We ran HSE06 on a Pt interstitial defect in β-Si3N4 (charge -1, spin 1/2, about C3h symmetry, nucleus: Si with 4 N at 1.73 to 1.74 Å, 6.06 Å from the atom with the most spin, mean of 6 alike) (remark: this charge is never the stable one; the isotropic part lacks core polarization) and found that its eigenvalue of A(²⁹Si) closest to zero is -1.30 MHz, its ²⁹Si principal hyperfine coupling constant (intermediate in magnitude) is -1.32 MHz and its silicon-29 hyperfine interaction along the principal axis of strongest coupling is -1.46 MHz.

When Zn on a lattice site complexed with Ge on a lattice site in Si (charge -1, spin 1/2, about Cs symmetry, nucleus: Si with 3 Si at 2.33 to 2.36 Å and 1 Zn at 2.35 Å, 3.88 Å from the atom with the most spin, mean of 2 alike) is calculated with HSE06 (remark: sensitive to the k-mesh; the isotropic part lacks core polarization), the eigenvalue of A(²⁹Si) closest to zero is -6.77 MHz, the ²⁹Si principal hyperfine coupling constant (intermediate in magnitude) is -7.25 MHz and the silicon-29 hyperfine interaction along the principal axis of strongest coupling is -19.5 MHz.